DFT results

[HSE] α-SnS: calculated energy gap = 1.11 eV [expt.: band gap = 1.1 eV (orthorhombic, approximate)]
[GW (G0W0@r2SCAN)] tetragonal SiS₂, start: r²SCAN: calculated energy gap = 4.67 eV
[HSE] tetragonal BeNH [P4/nmm, No. 129]: calculated direct band gap = 4.87 eV
[rev-vdW-DF2] monoclinic SbAsO₃ [P2₁, No. 4]: D_calc = 4.80 g/cc, E_hull (compound itself excluded from the hull) = 27 meV/atom
[r²SCAN] hexagonal TiBeB [P6̄m2, No. 187], no spin: formation energy from the elements = -0.58 eV/atom
[r2SCAN+rVV10] Cs2ThCl6 [P-3m1]: calculated energy gap = 5.20 eV
[HSE] orthorhombic K₃SbS₄: calculated direct band gap = 3.39 eV, calculated band gap with SOC = 3.39 eV
[r²SCAN] hexagonal PrAgSn [P6₃mc, No. 186]: formation energy from the elements = -0.69 eV/atom
[the Wannier-Mott model (on r2SCAN's masses and permittivity)] monoclinic CuGa₂Te₃I [Cm, No. 8]: a_exc (Wannier-Mott) = 24.6 angstrom, Eb (Wannier-Mott) = 0.033 eV
[r²SCAN] KAlW2O8 [P-3m1]: volume = 15.7 Å³ per atom
[PBEsol with the coupling to phonons] rhombohedral RuIrInSn₃ [R3m, No. 160]: γ = 18.54 mJ/(mol K²)
[phonons alone in r2SCAN, at 300 K] hexagonal ScS [P6₃/mmc, No. 194]: mean free path of conduction electrons at 300 K with the r2SCAN meta-GGA = 6.4 nm
[GGA-PBEsol] D022 ZrAl₃: resistivity ρ at 300 K = 11.5 uOhm cm
[r2SCAN+D4] monoclinic HfSe₃ [P2₁/m, No. 11], temperature: 300: four-phonon contribution to the total scattering rate of heat-carrying phonons at 300 K (BTE, r2SCAN) = 12 %, phonon mean free path at which the normalized cumulative κL reaches 0.5 (BTE with r2SCAN, T = 300 K) = 39.4 nm
[r²SCAN] rhombohedral BiCuSe₂ [R3̄m, No. 166]: volume = 22.4 Å³ per atom
[r2SCAN, from the optical spectrum] Na2Li3Hg3 [P63/mcm]: plasma frequency ωp of the free electrons = 4.76 eV
[r²SCAN] NaPdSe [P4/nmm]: volume = 20.1 Å³ per atom
[r²SCAN] orthorhombic CaPtAl [Pnma, No. 62]: D_calc = 7.29 g/cc, atomisation energy per atom = 4.82 eV/atom, density of states at the Fermi level = 0.421 per eV per atom
[HSE] monoclinic Li₂BiSbS₄ [C2, No. 5]: formation energy from the elements = -0.74 eV/atom
[HSE] CuSe3Br [Pmna]: calculated direct band gap = 1.97 eV
[PBEsol, Reuss's bound at 300 K] Zr3AlC2 MAX phase [P63/mmc]: PBEsol-calculated K_Reuss at 300 K = 145.7 GPa
[r²SCAN] orthorhombic Cu₂ZnTiTe₄ [Pmn2₁, No. 31]: volume = 27.6 Å³ per atom
[r2SCAN+U] NiMnO2 [Fd-3m]: formation energy from the elements = -1.60 eV/atom
[r2SCAN+rVV10] Cs3Sn2H4F7 [C2/m]: formation energy from the elements = -1.98 eV/atom
[GGA-PBEsol] tetragonal RaWO₄ [I4₁/a, No. 88], temperature: 600: largest eigenvalue of the κl tensor at 600 K (Peierls–Boltzmann equation, DFT-PBEsol) = 1.08 W/mK, lowest directional κL at 600 K from the PBEsol phonon Boltzmann transport equation = 0.97 W/mK, ratio of κph in the most conductive direction to that in the least conductive (600 K, Boltzmann equation, PBEsol) = 1.11, average κL at 600 K without isotope scattering (PBEsol, phonon BTE) = 1.04 W/mK, PBEsol-BTE average phonon linewidth normalized by frequency at 600 K = 7.7 %, mean free path at which the normalised cumulative κph reaches 0.5 at 600 K in PBEsol BTE calculations = 7.6 nm
[self-consistent phonons (a learned potential corrected by PBEsol, on DFT's structure as the potential relaxed it when warm)] ScNiAs [F-43m], temperature: 300: SCPH static-limit frequency of the lowest superlattice phonon at 300 K with a potential corrected to the PBEsol level = 79 cm⁻¹, static ω_min of the cell-doubling modes (SCPH, 300 K, PBEsol-corrected potential) = 122 cm⁻¹, static frequency of the lowest zone-center optical phonon at 300 K (SCPH, PBEsol-corrected potential) = 209 cm⁻¹, static frequency of the lowest zone-centre optic mode, provided it is polar, at 300 K from SCPH using a potential corrected to PBEsol = 209 cm⁻¹, anharmonicity score σ^A at T = 300 K from SCPH using an ML potential corrected to PBEsol = 0.16, V(300 K) from SCPH with a PBEsol-corrected MLIP = 16.06 Å³ per atom
[r²SCAN] LaCuSn [P63/mmc]: volume = 25.2 Å³ per atom
[DD-r2SCANH with spin-orbit coupling] tetragonal BaC₄O₄ [I4/mcm, No. 140]: calculated energy gap = 5.74 eV
[r2SCAN with the coupling to phonons] BaPdSn3 [I4mm]: γ (r2SCAN) = 5.40 mJ/(mol K²)
[rev-vdW-DF2] tetragonal BiCdO₂I [I4mm, No. 107]: total magnetic moment per atom = 0.00 μB/atom
[GGA-PBEsol] cubic Ca₄Pd₇Ge₆ [Im3̄m, No. 229]: full-QHA αV/3 at 300 K (PBEsol) = 20.4 10⁻⁶/K, fraction of the positive thermal expansion canceled by negative-Grüneisen modes at 300 K (PBEsol) = 0.0 %
[r²SCAN] Zr4Te3S [P-6m2]: volume = 22.5 Å³ per atom